DFT results

bilayer of α-In2Se3 (fourfold side up) on α-In2Se3 (fourfold side down) in AbBcA AcBbA stacking, anion sites in capitals, lowest plane first, at a biaxial strain of -4% | optB86b-vdW (remark: not checked against measurements; a layer's own planes slip at some shifts, so it may keep its form only by symmetry; sensitive to the choice of valence shells) | stacking energy ΔE_stack relative to the AbBcA BaCcB registry 90.26 meV per unit cell | perpendicular distance between facing atomic planes of neighbouring layers 3.737 angstrom